HSE06-D3//r2SCAN+rVV10 run on octafluorocyclobutane adsorbed on α-cristobalite SiO2(101) with 4.9 Si-CH3 per nm², coverage 0.61 × 10¹⁴ cm⁻², molecular state (remark: not checked against measurements) finished: E_ad (negative values indicate attraction to the surface) = -0.23 eV
rev-vdW-DF2//r2SCAN+rVV10 run on ZnMe2 adsorbed on hydroxylated bixbyite In2O3(111), with 3.4 bridging OH per nm², coverage 0.56 × 10¹⁴ cm⁻², molecular state (remark: not checked against measurements; at best metastable, as a reacted form is lower in r2SCAN+rVV10) finished: E_ad (negative values indicate attraction to the surface) = -0.70 eV
r2SCAN+rVV10 run on Zr(NEtMe)4 adsorbed on bare Si(100), with buckled dimers (p(2×2)), coverage 0.42 per nm², intact (remark: this method missed its lab check; partly dissociated, with a bond stretched by over 18%) finished: E_ad (negative values indicate attraction to the surface) = -4.31 eV
rev-vdW-DF2 run on HCl adsorbed on Mo(110) precovered with 5.3 Cl per nm², 1.12 nm² cell (remark: this method missed its lab check on clean surfaces; an adsorbed state may be short-lived) finished: adsorption energy, with more negative values meaning stronger binding = -0.28 eV, ΔΔE_ads vs. clean surface (positive = weaker binding) = 0.08 eV
rev-vdW-DF2 run on Al(CH3)3 adsorbed on Al-terminated RuAl(100) precovered with 1.9 tmm per nm², 1.07 nm² cell, tmm: trimethylenemethane (remark: this method missed its lab check on clean surfaces) finished: adsorption energy, with more negative values meaning stronger binding = -1.50 eV, ΔΔE_ads vs. clean surface (positive = weaker binding) = -0.01 eV
RPBE-D3//r2SCAN+rVV10 run on AlMe2Cl adsorbed on bare hexagonal La2O3(0001), coverage 0.83 × 10¹⁴ cm⁻², molecular state (remark: not checked against measurements; counts from the monomer, though the vapour can be largely dimers) finished: E_ad (negative values indicate attraction to the surface) = -2.26 eV
rev-vdW-DF2 run on AlCl₃/NiAl(110) with mixed Al/Ni termination (remark: this method missed its lab check) finished: adsorption energy, with more negative values meaning stronger binding = -1.69 eV, formation energy, ΔE_form, using solid Al, HCl gas and H₂ gas as references = -4.69 eV
ωB97M-V//r2SCAN+rVV10 run on PhSH adsorbed on diamond(100)-(2×1), with one H on each dimer atom, coverage 0.99 per nm², intact (remark: not checked against measurements) finished: E_ad (negative values indicate attraction to the surface) = -0.63 eV
RPBE-D3//r2SCAN+rVV10 run on CO₂ on hydroxylated rutile SnO₂ (110) with 4.7 on-top OH and 4.7 bridging OH groups per nm², coverage 0.78 × 10¹⁴ cm⁻², molecular state (remark: not checked against measurements; depends on the slab's thickness) finished: E_ad (negative values indicate attraction to the surface) = -0.24 eV
RPBE-D3//r2SCAN+rVV10 run on CH₄ on a-Si₃N₄ with 4.3 NH₂ and 4.3 NH per nm², coverage 0.86 × 10¹⁴ cm⁻², molecular state (remark: not checked against measurements; one small patch, and a learned potential made the glass; the surface is metastable, as it has a lower form) finished: E_ad (negative values indicate attraction to the surface) = -0.21 eV
rev-vdW-DF2//r2SCAN+rVV10 run on AlMe3 adsorbed on bare amorphous InGaZnO4, coverage 0.86 × 10¹⁴ cm⁻², molecular state (remark: not checked against measurements; one small patch, and a learned potential made the glass; counts from the monomer, though the vapour can be largely dimers; at best metastable, as a reacted form is lower in r2SCAN+rVV10) finished: E_ad (negative values indicate attraction to the surface) = -2.03 eV
r2SCAN+rVV10//rev-vdW-DF2 run on O3 adsorbed on Rh(111) precovered with 4.0 Cl per nm², 1.01 nm² cell (remark: the same calculation in rev-vdW-DF2 missed its lab check on clean surfaces; an adsorbed state may be short-lived; it may split as it lands; the slab's lower magnetic state isn't used) finished: adsorption energy, with more negative values meaning stronger binding = -2.83 eV